When SrLaAgS3 in P21/m, No. 11 is calculated with r²SCAN+rVV10, the field gradient Vzz (Ag) is 3.83 ×10²¹ V/m², the field gradient's asymmetry (Ag) is 0.01, the field gradient Vzz (Sr) is 2.62 ×10²¹ V/m², the field gradient's asymmetry (Sr) is 0.33, the quadrupole coupling size (Sr) is 19.3 MHz and the highest NQR line (Sr) is 3.19 MHz. We ran r²SCAN+U on Ca4Ti4O11 in Pm and found that its elastic constant (C11) is 265 GPa, its elastic constant (C12) is 94.9 GPa, its elastic constant (C13) is 82.5 GPa, its elastic constant (C22) is 233 GPa, its elastic constant (C23) is 78.4 GPa and its elastic constant (C33) is 280 GPa.